Simulation summary

According to RPBE//rev-vdW-DF2, scission of surface-bound Ti(CH3)2 into surface-bound Ti(CH3) and CH3 on the N/Ti termination of TiN(100) has an energy barrier for the surface reaction from the adsorbed initial state of 1.23 eV.

At the harmonic transition-state theory on RPBE//rev-vdW-DF2 level, ligand dissociation (Al(CH3CH(CH2)CH3)3Cl* → Al(CH3CH(CH2)CH3)2Cl* + CH3CH(CH2)CH3*) on the Al termination of Al3Ta(110) (remark: a pose with a barely broken bond is lower; an earlier saddle may be higher; only an estimate, as no saddle converged; further bonds break past the saddle) shows a log10 of the backward rate constant in site⁻¹ s⁻¹ at 300 °C and unit coverages of 4.8.

According to DFT-HSE06, v_La-mediated Y_La diffusion in hexagonal La2O3 (No. 164) (path: the lowest for long-range travel within one plane, charge -3) (remark: a rival form or path lies close; an unconfirmed saddle; not checked against measurements) has a lowest principal component of the activation elastic dipole tensor, transition state minus the orientation average of the ground state (positive if the crystal expands) of 1.0 eV, an intermediate principal value of the saddle-point elastic dipole tensor relative to the orientation-averaged ground state (positive = expansive) of 2.7 eV and a highest principal value of the activation elastic dipole tensor (saddle point minus orientation-averaged ground state, positive for expansion) of 9.0 eV.

According to r²SCAN+rVV10 + transition-state theory with a kT/h prefactor, a regular Zn-O bond near the interface of amorphous HfO2 on amorphous InGaZnO4 (0.4 Å into the amorphous HfO2 from interface 1, total charge 0, reaction: Zn-O + H2 → Zn-H + H-O) (remark: one path at one site in one model; the products have a lower arrangement; not checked against measurements) has a decadic logarithm of the ZPVE-corrected rate constant of the reverse reaction in s⁻¹ at 125 °C of 10.1 and a decadic logarithm of the ZPVE-corrected rate constant of the reverse reaction in s⁻¹ at 400 °C of 11.5.

At the r²SCAN+rVV10 level, the reaction OH* + CF3COOH → O2CCF3* + H2O (surface group's replacement) on hydroxylated monoclinic-phase HfO2 (-111), OH site density 2.3 per nm² terminal plus 2.3 per nm² bridging (surface supercell of 1.31 nm²) (remark: the saddle covers only a later part of the step; the saddle may be that of another motion) shows a transition-state interatomic distance of the H–O bond made in the reaction of 1.02 Å, a transition-state interatomic distance of the Hf–O bond made in the reaction of 3.17 Å, a TS bond length of the O–H bond that is cleaved of 1.52 Å, a TS bond length of the Hf–O bond that is cleaved of 2.19 Å and a lower bound on the imaginary frequency of the transition state of 83 cm^-1.

At the CCSD(T)//ωB97X-D3(BJ) level, the gas-phase dissociative electron attachment e⁻ + SeH(OiPr) → SeH + OiPr⁻ (remark: not checked against measurements) shows a thermodynamic threshold (T = 0 K) of 0.45 eV.

According to rev-vdW-DF2, one Au atom on free-standing monolayer 1H-TaS2 with one S vacancy in the upper face (where it lands from below) (remark: the same calculation in r2SCAN+rVV10 missed its lab check) has a z − z_mid, with z_mid the mid-plane of the sheet of -1.84 Å.

According to PBE0-D3(BJ)//ωB97X-D3(BJ), gaseous AlMeEt (name: ethyl(methyl)aluminium) has an adiabatic ionisation potential (AIP) of 6.14 eV.

At the r²SCAN+rVV10 level, a rutile cell of 8 TiO2 formula units with 2 Ti replaced with Sc and 1 O atom removed (stress-free orthorhombic cell (Imm2), most stable ordering examined) (remark: not checked against measurements) shows a CN_eff(Sc) of 6, a largest Sc displacement magnitude u_max from ideal positions of 0.10 Å and a largest O displacement magnitude u_max from ideal positions of 0.16 Å.

At the LC-ωPBE-D3(BJ)/SMD//B3LYP-D4 with no outer waters level, the reaction [WO2F(OH)2(H2O)]⁻ + HF ⇌ [WO2F2(OH)(H2O)]⁻ + H2O in aqueous solution (remark: not checked against measurements, and ωB97M-V/SMD's mean absolute error on binding constants is 8.1 log units) shows a log K at 25 °C of 8.6.

According to r²SCAN+rVV10//rev-vdW-DF2, the reaction Ru(C6H6)(chd)* → Ru(cyclo[CCHCHCHCHCH])(chd)* + H* on Ru(0001) precovered with 1.3 C6H6 per nm² (1.59 nm² cell, chd: 1,3-cyclohexadiene) (remark: the same calculation in rev-vdW-DF2 missed its lab check on clean surfaces' barriers; the barrier may be too high, as the path starts above the reactants' lowest state; the clean surface's cell may differ in width) has a coverage-induced shift of the transition-state energy from its clean-surface value, both relative to the gas phase of 0.53 eV.

At the r²SCAN + T-matrix and Boltzmann transport level, Sc on Si's site in 4H-SiC (P63mc) (4H polytype, quasi-cubic (k) Si site, charge -1, no free-carrier scattering, averaged over directions) (remark: this method missed its lab check on dopants that give free carriers; the defect's scattering is probably a little low) shows a concentration of defects at which the phonon thermal conductivity at 300 K falls by 10% of 4.4e+18 per cm³ and a concentration of defects at which the phonon thermal conductivity at 300 K falls by 50% of 9.9e+19 per cm³.

According to r²SCAN+rVV10 on rev-vdW-DF2 geometries, an ordered monolayer of the carboxylic acid C9H18O2 (R-COOH → RCOO* + ½ H2, R = octyl) on clean Co(0001) (4.76 molecules/nm², 1 per cell) (remark: not checked against measurements) has an average reaction energy per adsorbate (uncoated surface and gas as reference, negative = favourable) of -1.71 eV and a work function of the bare surface of 5.11 eV.

At the PBEsol ΔSCF on r²SCAN+rVV10 geometries level, a C atom (in C2H4O2; bonded to 3 H and C) of reacted acetic acid (inserted into a surface Si-Si bond) on Si(100)-(2×1):H,NH2 with one of each on every dimer and all NH2 along the same edge of the row (0.85 nm⁻² coverage) (remark: not checked against measurements; other products may be lower) shows a chemical shift ΔE_b of the carbon 1s binding energy relative to carbon bonded to 3 hydrogen atoms and to carbon in AcOH vapour of -2.27 eV.

At the RPBE//rev-vdW-DF2 level, N2H4* → NH2NH* + H* on Rh(111) already carrying 4.0 × 10¹⁴ NH/cm² (A = 1.01 nm²) shows an energy barrier for the surface reaction from the adsorbed initial state of 1.08 eV, an E_TS − E(separately adsorbed products) of 0.99 eV and a coverage-induced shift of the transition-state energy from its clean-surface value, both relative to the gas phase of 0.39 eV.

At the DFT-r2SCAN level, Pb2Pd (No. 140) (r²SCAN geometry) shows an a-axis ρ₀λ figure of merit in the constant-mean-free-path approximation of 11.7 ×10⁻¹⁶ Ω m², a c-axis ρ₀λ figure of merit in the constant-mean-free-path approximation of 13.5 ×10⁻¹⁶ Ω m² and a resistivity-mean free path product ρλ in the constant-λ approximation (from the orientationally averaged conductivity) of 12.2 ×10⁻¹⁶ Ω m².

At the transition-state theory on r²SCAN+rVV10 with PBEsol's prefactor level, a single Co adatom on one layer of pseudomorphic Co on Cu(111) (remark: not checked against measurements; the added element's arrangement is assumed; only a scale, as the barrier is under 3 kT) shows a per-path rate constant for hopping in the lowest-barrier direction at 100 °C of 2.4e+11 s⁻¹, a per-path rate constant for hopping in the lowest-barrier direction at 250 °C of 4.9e+11 s⁻¹ and a per-path rate constant for hopping in the lowest-barrier direction at 400 °C of 7.3e+11 s⁻¹.

At the r²SCAN ΔSCF on r²SCAN+rVV10 geometries level, a C atom (in C3H7Cl2Si; bonded to 3 H and C) of the adsorbed product of the step O-H* + Si(nPr)Cl3 → O-Si(nPr)Cl2* + HCl on a-SiO2 with OH coverage of 4.1 nm⁻² (0.69 nm⁻² coverage) (remark: not checked against measurements; one small patch, and a learned potential made the glass; the surface is metastable, as it has a lower form; the product may have lower forms) shows a core-level C 1s binding-energy shift (relative to C bonded to 3 H and C in gaseous Si(nPr)Cl3) of -0.70 eV, an initial-state part of the C 1s shift (relative to C bonded to 3 H and C in gaseous Si(nPr)Cl3) of -0.16 eV and a final-state (screening) part of the C 1s shift (relative to C bonded to 3 H and C in gaseous Si(nPr)Cl3) of -0.54 eV.

At the PBEsol on HSE06 geometries level, F_O-v_Ge in rutile GeO2 (No. 136) (charge -2, spin 1/2, about Cs symmetry, nucleus: O with 2 Ge at 1.77 to 1.78 Å, 2.79 Å from the atom with the most spin, mean of 2 alike) (remark: the sign means little, as η is near 1) shows a ¹⁷O quadrupole coupling constant of -6.10 MHz.

At the LAK level, YCuAs2 (P4/nmm) (r2SCAN structure) shows a G/A (ballistic) across (001) of 0.0750 ×10¹⁵ S/m², a G/A (ballistic) across (100) of 0.490 ×10¹⁵ S/m², a G/A (ballistic) across (110) of 0.420 ×10¹⁵ S/m², a G/A (ballistic) across (101) of 0.457 ×10¹⁵ S/m² and a G/A (ballistic) across (111) of 0.405 ×10¹⁵ S/m².

At the HSE06 on r²SCAN geometries level, an O atom (bonded to 4 In at 2.18 to 2.32 Å) in amorphous In-Ga oxide (In:Ga = 3:1) (defect-free, quenched sample 2) (remark: such values missed their lab check; a learned potential made the glass) shows a ¹⁷O QCC (C_Q) of 3.63 MHz.

According to DFT-r2SCAN, the tetragonal (P42/nmc) phase of Hf0.5Zr0.5O2 doped with Nd on 18.8% of cation sites, with 4.69% of the O sites vacant for charge compensation (fully relaxed Hf13Zr13Nd6O61 supercell, one special quasi-random structure) (remark: not checked against measurements; the tetragonal cell is distorted, and is tetragonal only on average; nearer to cubic than to tetragonal) has a short lattice constant of the pseudocubic cell of 5.176 Å, an intermediate pseudocubic lattice parameter of 5.187 Å and a maximum pseudocubic lattice parameter of 5.208 Å.

At the DFT-r2SCAN level, an In atom (neighbours O at 2.11, 2.13, 2.13, 2.20 and 2.27 Å; nearest metal In at 3.19 Å; 2.39 Å from the defect) at an O vacancy (charge +2; the missing O was bonded to 4 In; nearest metals In at 2.2 Å, In at 2.4 Å, In at 2.4 Å, In at 2.7 Å and In at 4.0 Å) in amorphous In2O3 (remark: not checked against measurements; a learned potential made the glass; without the cell's charged background, about 0.2 eV higher per unit of positive charge; with the core hole its sign may differ) shows an initial-state chemical shift of the In 1s binding energy from its mean in the defect-free film of 0.31 eV and an In 1s BE shift (initial state only, same atom, defective minus pristine) of 0.21 eV.

According to DFT (LDA), polar orthorhombic HfO2 (space group 29) with cation-site Pr at 12.5% and compensating O vacancies on 3.12% of the O sublattice (fully relaxed Hf28Pr4O62 supercell, one special quasi-random structure) (remark: not checked against measurements; the polar phase is strongly distorted; 4f levels left out) has a calculated bandgap energy (counting any defect levels) of 3.9 eV.